Calculated properties

compound	symmetry	system	method	remark	result
CdGaSbS	Pmn2₁	temperature: 300	r2SCAN+rVV10	-	lattice thermal conductivity along the most conductive direction at 300 K (BTE, r2SCAN) 11.19 W/(m K); directionally averaged lattice thermal conductivity κl at 300 K for a monoisotopic composition (Peierls–Boltzmann equation, r2SCAN) 9.50 W/(m K); proportion of heat-carrying phonon scattering due to four-phonon interactions in an r2SCAN BTE calculation at 300 K 16.7 %; r2SCAN BTE mean free path Λ50 at 50% thermal conductivity accumulation at 300 K 204.3 nm; lattice thermal conductivity along the a axis at 300 K from the Boltzmann transport equation with r2SCAN 11.19 W/(m K); κph(300 K) parallel to b from the Peierls–Boltzmann equation at the r²SCAN level 7.78 W/(m K)
SrCrO4	I41/a	-	r²SCAN	-	lattice thermal conductivity along the most conductive direction at 300 K (BTE, r2SCAN) 2.92 W/(m K)
Cu₂BeGeS₄	I4̄	temperature: 300	r²SCAN	-	lattice thermal conductivity along the most conductive direction at 300 K (BTE, r2SCAN) 8.27 W/(m K); directionally averaged lattice thermal conductivity κl at 300 K for a monoisotopic composition (Peierls–Boltzmann equation, r2SCAN) 8.33 W/(m K); proportion of heat-carrying phonon scattering due to four-phonon interactions in an r2SCAN BTE calculation at 300 K 10.5 %; r2SCAN BTE mean free path Λ50 at 50% thermal conductivity accumulation at 300 K 158.7 nm; lattice thermal conductivity along the a axis at 300 K from the Boltzmann transport equation with r2SCAN 8.27 W/(m K); κph(300 K) parallel to b from the Peierls–Boltzmann equation at the r²SCAN level 8.27 W/(m K)
CuGa₂AsSe₂	I4̄m2	-	r²SCAN	-	lattice thermal conductivity along the most conductive direction at 300 K (BTE, r2SCAN) 10.72 W/(m K)
Mg₂TeSe	P4̄m2	-	r²SCAN	-	lattice thermal conductivity along the most conductive direction at 300 K (BTE, r2SCAN) 15.68 W/(m K); κL(isotopically pure)/κL(natural) − 1 (r2SCAN, 300 K) 6.8 %
PbSb2O6-type SrSb₂O₆	-	-	r²SCAN	-	lattice thermal conductivity along the most conductive direction at 300 K (BTE, r2SCAN) 13.03 W/(m K)
PtGeSe	Pca21	-	r²SCAN	-	lattice thermal conductivity along the most conductive direction at 300 K (BTE, r2SCAN) 17.17 W/(m K)
La₃ScO₆	R3̄	-	r²SCAN	-	lattice thermal conductivity along the most conductive direction at 300 K (BTE, r2SCAN) 5.57 W/(m K)
Li₂C₂	Immm	-	r²SCAN	-	lattice thermal conductivity along the most conductive direction at 300 K (BTE, r2SCAN) 11.59 W/(m K)
CuIn₃Se₅	C222₁	temperature: 300	r²SCAN	-	lattice thermal conductivity along the most conductive direction at 300 K (BTE, r2SCAN) 3.65 W/(m K); directionally averaged lattice thermal conductivity κl at 300 K for a monoisotopic composition (Peierls–Boltzmann equation, r2SCAN) 3.33 W/(m K); proportion of heat-carrying phonon scattering due to four-phonon interactions in an r2SCAN BTE calculation at 300 K 11.6 %; r2SCAN BTE mean free path Λ50 at 50% thermal conductivity accumulation at 300 K 89.5 nm; lattice thermal conductivity along the a axis at 300 K from the Boltzmann transport equation with r2SCAN 3.50 W/(m K); κph(300 K) parallel to b from the Peierls–Boltzmann equation at the r²SCAN level 2.77 W/(m K)
MgBe2Se3	Cc	-	r²SCAN	-	lattice thermal conductivity along the most conductive direction at 300 K (BTE, r2SCAN) 20.01 W/(m K)
cubic AlP	-	-	r²SCAN	-	lattice thermal conductivity along the most conductive direction at 300 K (BTE, r2SCAN) 106.58 W/(m K); κL(isotopically pure)/κL(natural) − 1 (r2SCAN, 300 K) 0 %
K₃Ge₃N₅	P1̄	-	r²SCAN	-	lattice thermal conductivity along the most conductive direction at 300 K (BTE, r2SCAN) 4.34 W/(m K)
Y₂Be₂SiO₇	P4̄2₁m	-	r²SCAN	-	lattice thermal conductivity along the most conductive direction at 300 K (BTE, r2SCAN) 8.24 W/(m K)
Zn2TeS	Cm	-	r²SCAN	-	lattice thermal conductivity along the most conductive direction at 300 K (BTE, r2SCAN) 12.22 W/(m K)
Ge4Te3Se	R3m	-	r2SCAN+rVV10	-	lattice thermal conductivity along the most conductive direction at 300 K (BTE, r2SCAN) 2.52 W/(m K)
Gd₄Te₇	P2	temperature: 300	r2SCAN+rVV10	without scattering by spins	lattice thermal conductivity along the most conductive direction at 300 K (BTE, r2SCAN) 1.88 W/(m K); directionally averaged lattice thermal conductivity κl at 300 K for a monoisotopic composition (Peierls–Boltzmann equation, r2SCAN) 1.42 W/(m K); lattice thermal conductivity along the a axis at 300 K from the Boltzmann transport equation with r2SCAN 1.83 W/(m K); κph(300 K) parallel to b from the Peierls–Boltzmann equation at the r²SCAN level 1.11 W/(m K); lattice thermal conductivity along [001] at 300 K obtained by solving the BTE with r2SCAN force constants 1.27 W/(m K)
Ag₂MgSiTeS₃	Cm	-	r²SCAN	-	lattice thermal conductivity along the most conductive direction at 300 K (BTE, r2SCAN) 1.13 W/(m K)
CsLaSe2	R-3m	-	r²SCAN	-	lattice thermal conductivity along the most conductive direction at 300 K (BTE, r2SCAN) 2.38 W/(m K)
Cu₂ZnSiTeSe₃	Cm	-	r²SCAN	-	lattice thermal conductivity along the most conductive direction at 300 K (BTE, r2SCAN) 5.73 W/(m K)
Ba3(BO3)As	P63/mmc	-	r2SCAN+rVV10	-	lattice thermal conductivity along the most conductive direction at 300 K (BTE, r2SCAN) 2.10 W/(m K)
Ba2SmInSe5	Cmc21	-	r2SCAN+rVV10	-	lattice thermal conductivity along the most conductive direction at 300 K (BTE, r2SCAN) 2.97 W/(m K)
SnSi3Te4	R3m	-	r2SCAN+rVV10	-	lattice thermal conductivity along the most conductive direction at 300 K (BTE, r2SCAN) 2.42 W/(m K)
Be₄Te₃Se	P4̄m2	-	r²SCAN	-	lattice thermal conductivity along the most conductive direction at 300 K (BTE, r2SCAN) 44.35 W/(m K)
corundum-type In₂O₃	-	-	r²SCAN	-	lattice thermal conductivity along the most conductive direction at 300 K (BTE, r2SCAN) 16.08 W/(m K)
double perovskite Sr₂YTaO₆	-	-	r²SCAN	-	lattice thermal conductivity along the most conductive direction at 300 K (BTE, r2SCAN) 3.29 W/(m K)
ZnIn2GeAs4	I-42m	-	r2SCAN+rVV10	-	lattice thermal conductivity along the most conductive direction at 300 K (BTE, r2SCAN) 13.49 W/(m K)
Ca₂Mn₃O₈	C2/m	temperature: 300	r²SCAN	without scattering by spins	lattice thermal conductivity along the most conductive direction at 300 K (BTE, r2SCAN) 19.46 W/(m K); directionally averaged lattice thermal conductivity κl at 300 K for a monoisotopic composition (Peierls–Boltzmann equation, r2SCAN) 16.15 W/(m K); lattice thermal conductivity along the a axis at 300 K from the Boltzmann transport equation with r2SCAN 12.27 W/(m K); κph(300 K) parallel to b from the Peierls–Boltzmann equation at the r²SCAN level 16.74 W/(m K); lattice thermal conductivity along [001] at 300 K obtained by solving the BTE with r2SCAN force constants 19.34 W/(m K)
AgCuZnSiTe4	I-4	-	r2SCAN+rVV10	-	lattice thermal conductivity along the most conductive direction at 300 K (BTE, r2SCAN) 2.98 W/(m K)
K₂Te₂	P6₃/mmc	-	r²SCAN	-	lattice thermal conductivity along the most conductive direction at 300 K (BTE, r2SCAN) 0.64 W/(m K)
Mg2InSbN4	Pc	temperature: 300	r²SCAN	-	lattice thermal conductivity along the most conductive direction at 300 K (BTE, r2SCAN) 41.88 W/(m K); directionally averaged lattice thermal conductivity κl at 300 K for a monoisotopic composition (Peierls–Boltzmann equation, r2SCAN) 39.16 W/(m K); proportion of heat-carrying phonon scattering due to four-phonon interactions in an r2SCAN BTE calculation at 300 K 3.2 %; r2SCAN BTE mean free path Λ50 at 50% thermal conductivity accumulation at 300 K 335.6 nm; lattice thermal conductivity along the a axis at 300 K from the Boltzmann transport equation with r2SCAN 36.14 W/(m K); κph(300 K) parallel to b from the Peierls–Boltzmann equation at the r²SCAN level 37.39 W/(m K)
Mg₂MnF₆	P4₂/mnm	temperature: 300	r²SCAN	without scattering by spins	lattice thermal conductivity along the most conductive direction at 300 K (BTE, r2SCAN) 9.90 W/(m K); directionally averaged lattice thermal conductivity κl at 300 K for a monoisotopic composition (Peierls–Boltzmann equation, r2SCAN) 8.87 W/(m K); lattice thermal conductivity along the a axis at 300 K from the Boltzmann transport equation with r2SCAN 8.24 W/(m K); κph(300 K) parallel to b from the Peierls–Boltzmann equation at the r²SCAN level 8.24 W/(m K); lattice thermal conductivity along [001] at 300 K obtained by solving the BTE with r2SCAN force constants 9.90 W/(m K)